Computed values

formula	case	functional	result
OH-terminated α-cristobalite SiO$_2$(101) with 4.9 OH nm⁻² as single silanols	reaction Ge-O-H* + TiCl4 → Ge-O-TiCl3* + HCl (next cycle's ligand exchange; following O-H* + GeCl4 → O-GeCl3* + HCl and then O-GeCl3* + H2O → O-GeCl2(OH)* + HCl and then O-GeCl2(OH)* + H2O → O-GeCl(OH)2* + HCl and then O-GeCl(OH)2* + H2O → O-Ge(OH)3* + HCl; the grafted Ge is bonded to one O of the surface), simulation box cross-sectional area: 1.63 nm2	r2SCAN+rVV10	product bond length r(Ti–O) for the newly formed bond 1.76 Å
bare (101) face of anatase-phase TiO$_2$	reaction Ti(OiPr)4 → Ti(OiPr)3* + OiPr* (dissociative adsorption), slab model with a 1.16 nm² lateral cell	r2SCAN+rVV10	product Ti–O distance for the shorter of the two bonds formed in the reaction 1.77 Å; newly formed Ti-O bond length in the product (longer of two) 1.85 Å